DFT results

crystal & symmetry & theory & remark & mixing energy relative to NaCl and NaBr in the Fm-3m structure [meV/atom] \\
\hline
ordered NaBr₀.₅Cl₀.₅ & P4/mmm, no. 123 & r2SCAN meta-GGA & doubtful: the differences between the cells may be largely numerical noise or rounding & 11.58 \\
ordered NaBr₀.₇₅Cl₀.₂₅ & Pm-3m, no. 221 & PET-OMAD-S (machine-learned potential) & - & 7.926 \\